Computed values

1. wurtzite GaN [P63mc], As on N's site next to B on Ga's site, in its lowest form at each charge: HSE06 hybrid DFT (remark: not checked against measurements) lowest principal value of the elastic dipole (positive if it expands the crystal) (charge 0) 2.6 eV, middle principal value of the elastic dipole (positive if it expands the crystal) (charge 0) 3.9 eV, highest principal value of the elastic dipole (positive if it expands the crystal) (charge 0) 9.7 eV
2. monoclinic HfO2 [P21/c], Ru on Hf's site, charge -1, spin 1/2, about C1 symmetry, nucleus: O with 1 Ru at 1.99 Å and 2 Hf at 2.01 to 2.11 Å, 1.99 Å from the atom with the most spin: HSE06 hybrid DFT isotropic ¹⁷O hyperfine coupling a 0.80 MHz, axial ¹⁷O hyperfine coupling b (A∥ = a + 2b) -6.14 MHz, quadrupole coupling eQVzz/h of ¹⁷O -3.53 MHz, field-gradient asymmetry η 0.55, net spin on the atom (in its Voronoi cell) 0.032 electrons, net p spin on the atom (in its PAW sphere) 0.016 electrons